- H at an O vacancy site in amorphous In Ga oxide with In and Ga in the atomic ratio 1:2: HSE06 (remark: a learned potential made the glass; not checked against measurements; the RPA puts such levels lower in energy; some of its traps are shallow in r2SCAN, and may ionise in a larger cell) standard deviation among sites of the thermodynamic charge transition level (+1/-1) 0.30 eV, standard deviation of the (+1/-1) charge transition level over sites, after any downhill hop in each charge state 0.27 eV
- interstitial O in amorphous InGaZnO4: HSE06 (remark: a learned potential made the glass; not checked against measurements, and a related check on crystals missed) standard deviation among sites of the thermodynamic charge transition level (0/-2) 0.21 eV, SD over sites of the (0/-2) CTL above the VBM 0.25 eV
- an O vacancy in amorphous In-Ga-Zn oxide (In:Ga:Zn = 3:2:1): r2SCAN (remark: a learned potential made the glass; not checked against measurements; the RPA puts such levels lower in energy; some of its traps are shallow in r2SCAN, and may ionise in a larger cell) standard deviation among sites of the thermodynamic charge transition level (+2/0) 0.31 eV, standard deviation of the (+2/0) charge transition level over sites, after any downhill hop in each charge state 0.28 eV, site-to-site spread (SD) of the +2/0 CTL, both charge states held at one site 0.29 eV
- H interstitial in amorphous In-Ga-Zn-O (In:Ga:Zn = 3:1:2): HISS (remark: a learned potential made the glass; not checked against measurements) standard deviation of ε(+1/-1) across sites (hydride only for q = -1) 0.21 eV
- O interstitial in amorphous In-Ga-Zn-O (In:Ga:Zn = 2:1:1): HISS (remark: a learned potential made the glass; not checked against measurements, and a related check on crystals missed) standard deviation among sites of the thermodynamic charge transition level (0/-2) 0.20 eV, SD over sites of the (0/-2) CTL above the VBM 0.18 eV
- H interstitial in amorphous In-Ga-Zn-O (In:Ga:Zn = 2:1:2): HSE06 (relaxed in HSE06) (remark: a learned potential made the glass; not checked against measurements; the RPA puts such levels lower in energy; some of its traps are shallow in r2SCAN, and may ionise in a larger cell) standard deviation among sites of the thermodynamic charge transition level (+1/-1) 0.24 eV, standard deviation of the (+1/-1) charge transition level over sites, after any downhill hop in each charge state 0.23 eV
- nitrogen substituting for oxygen in amorphous indium gallium zinc oxide (In:Ga:Zn = 1:1:2): HSE06 (remark: a learned potential made the glass; not checked against measurements, and a related check on crystals missed) standard deviation among sites of the thermodynamic charge transition level (+1/-1) 0.34 eV, SD over sites of the (+1/-1) CTL above the VBM 0.33 eV
- V_O in a-In-Ga-Zn-O (In:Ga:Zn = 1:1:4): HSE06 (relaxed in HSE06) (remark: a learned potential made the glass; not checked against measurements; the RPA puts such levels lower in energy; some of its traps are shallow in r2SCAN, and may ionise in a larger cell) standard deviation among sites of the thermodynamic charge transition level (+2/0) 0.36 eV, standard deviation of the (+2/0) charge transition level over sites, after any downhill hop in each charge state 0.33 eV, site-to-site spread (SD) of the +2/0 CTL, both charge states held at one site 0.24 eV
- chlorine incorporated in place of oxygen in an amorphous In-Zn-O network (In-to-Zn ratio of 1 to 1): HISS (remark: a learned potential made the glass; not checked against measurements; some sites trap no further electrons; some of its traps are shallow in r2SCAN, and may ionise in a larger cell) standard deviation among sites of the thermodynamic charge transition level (+1/-1) 0.33 eV
- two H at a single O vacancy site in amorphous In Ga oxide with In and Ga in the atomic ratio 1:5: r2SCAN (remark: a learned potential made the glass; not checked against measurements; the RPA puts such levels lower in energy) standard deviation among sites of the thermodynamic charge transition level (+2/0) 0.26 eV, standard deviation of the (+2/0) charge transition level over sites, after any downhill hop in each charge state 0.28 eV
- nitrogen substituting for oxygen in amorphous indium gallium zinc oxide (In:Ga:Zn = 1:3:2): DD-PBE0 (remark: a learned potential made the glass; not checked against measurements, and a related check on crystals missed; a single hole may be bound too weakly) standard deviation among sites of the thermodynamic charge transition level (+1/0) 0.47 eV, standard deviation among sites of the thermodynamic charge transition level (0/-1) 0.32 eV, SD over sites of the (+1/0) CTL above the VBM 0.45 eV, SD over sites of the (0/-1) CTL above the VBM 0.34 eV
- nitrogen substituting for oxygen in amorphous indium gallium zinc oxide (In:Ga:Zn = 2:3:1): HSE06 (remark: a learned potential made the glass; not checked against measurements, and a related check on crystals missed; a single hole may be bound too weakly) standard deviation among sites of the thermodynamic charge transition level (+1/0) 0.50 eV, standard deviation among sites of the thermodynamic charge transition level (0/-1) 0.23 eV, SD over sites of the (+1/0) CTL above the VBM 0.45 eV, SD over sites of the (0/-1) CTL above the VBM 0.29 eV